Calculated properties

Within rev-vdW-DF2//r2SCAN+rVV10, the reaction O-H* + RuO4 → O-RuO3(OH)* at a full inhibitor layer of butyltrihydroxysilane (bound by Si(nBu)(OH)3 + H* → SiC4H11O2* + H2O; 2.8 per nm²) on non-crystalline SiO2 with 4.1 surface OH groups per square nanometer (in-plane cell area 1.45 nm²) (remark: not checked against measurements; one patch of a glass that a learned potential made; the slab has a lower form) is found to have a transition-state energy (relative to the separated reactants) of 1.19 eV, an activation barrier (from the adsorbed state) of 1.52 eV, a shift of the transition-state energy by the inhibitor (inhibited less uninhibited surface, each at its best site) of 0.48 eV and a reaction energy (from the separated reactants to the adsorbed products) of 1.03 eV.
Within HSE06-D3(BJ)//r2SCAN+rVV10, the reaction [C2H3O2]* + Ru(tmm)(CO)3 → [C2H3O2]Ru(tmm)(CO)2* + CO (Ru(tmm)(CO)3 = tricarbonyl(trimethylenemethane)ruthenium) at a full inhibitor layer of acetic acid (bound by AcOH + OH* → C2H3O2* + H2O; 3.4 per nm²) on OH-terminated a-WO3 (4.1 OH/nm²) as a model for tungsten native oxide (in-plane cell area 1.46 nm²) (remark: not checked against measurements; an unconfirmed saddle; one patch of a glass that a learned potential made) is found to have a transition-state energy (relative to the separated reactants) of 1.22 eV and an activation barrier (from the adsorbed state) of 2.09 eV.
Within ωB97M-V//r2SCAN+rVV10, the reaction Mo(cht)(CO)2* + H2 → MoH(cht)(CO)2* + H* (with that H on an atom that held the fragment) on a-Si3N4 (NH2: 4.3 nm⁻², NH: 4.3 nm⁻²) after Mo(cht)(CO)3(g) → Mo(cht)(CO)2(ads) + CO(g) (in-plane cell area 1.16 nm²) (remark: not checked against measurements; a lower path may exist; its edge-sharing tetrahedra may be unusually reactive; one patch of a glass that a learned potential made; the reference surface relaxed to a lower form; the slab has a lower form) is found to have a transition-state energy (relative to the separated reactants) of 0.91 eV.
Within optB88-vdW//r2SCAN+rVV10, the reaction O-H* + Ru(tmm)(CO)3 → O-Ru(CO)3(tmm·H)* (Ru(tmm)(CO)3 = tricarbonyl(trimethylenemethane)ruthenium) at a full inhibitor layer of (dimethylamino)trimethylsilane (bound by SiMe3(NMe2) + H* → SiC3H9* + C2H7N; 2.8 per nm²), less one molecule per cell, on Cu2O(100) with 5.6 bridging OH/nm² (model of native copper oxide) (in-plane cell area 1.43 nm²) (remark: not checked against measurements) is found to have a transition-state energy (relative to the separated reactants) of 0.46 eV, an activation barrier (from the adsorbed state) of 1.36 eV, a shift of the transition-state energy by the inhibitor (inhibited less uninhibited surface, each at its best site) of 0.29 eV and a reaction energy (from the separated reactants to the adsorbed products) of -0.04 eV.
Within rev-vdW-DF2//r2SCAN+rVV10, the reaction MoO2Cl2 → MoO2Cl* + Cl* at a full inhibitor layer of pyridine (bound by pyridine → C5H4N* + ½ H2; 4.7 per nm²), less one molecule per cell, on clean Cu(111) surface (in-plane cell area 1.48 nm²) (remark: not checked against measurements; the inhibitors move aside, over an unknown barrier) is found to have a transition-state energy (relative to the separated reactants) of -0.73 eV, an activation barrier (from the adsorbed state) of 0.37 eV, a shift of the transition-state energy by the inhibitor (inhibited less uninhibited surface, each at its best site) of 0.03 eV and a reaction energy (from the separated reactants to the adsorbed products) of -1.33 eV.
The reaction Si-H + H2 → Si-H + H2 of one molecule with one Si-H bond in a-Si:H with 10 at.% H (H12Si108 model) (attack on Si at one representative 1.5 Å bond, its nearest-neighbour distances being 1.50 Å to H and 2.38, 2.39 and 2.41 Å to Si, with the outgoing H attached to 1 Si) was studied in r2SCAN+rVV10 (remark: barely checked against measurements; a learned potential made the glass; other bonds change too; some cells of the glass have a lower form; probably about 0.2 eV too low, to judge by coupled cluster on molecules), where its transition-state energy (relative to the free gas and the empty glass) equals 2.47 eV.
The reaction O-H* + CoCp(CO)2 → O-Co(CO)2* + CpH (CoCp(CO)2 = dicarbonyl(cyclopentadienyl)cobalt) on non-crystalline Al2O3 with 7.2 surface OH groups per square nanometer (in-plane cell area 1.11 nm²) was studied in HSE06-D3(BJ)//r2SCAN+rVV10 (remark: r2SCAN+rVV10 missed its lab check on barriers; one patch of a glass that a learned potential made; the slab has a lower form), where its transition-state energy (relative to the separated reactants) equals 0.70 eV.
Within rev-vdW-DF2//r2SCAN+rVV10, the reaction [C4H7O]* + Hf(MeCp)2Me(OMe) → Me* + [C4H7O]Hf(MeCp)2(OMe)* (Hf(MeCp)2Me(OMe) = methoxo(methyl)bis(methylcyclopentadienyl)hafnium) at a full inhibitor layer of butanal (bound by butanal → C4H7O* + ½ H2; 4.0 per nm²), less one molecule per cell, on clean W(110) surface (in-plane cell area 1.48 nm²) (remark: not checked against measurements; from a constrained structure, not a true saddle) is found to have a transition-state energy (relative to the separated reactants) of 0.31 eV and an activation barrier (from the adsorbed state) of 1.26 eV.